formula; theory; reaction energy on oxide [eV]
TDMATi precursor at 150 °C; B3LYP-D3(BJ); -1.09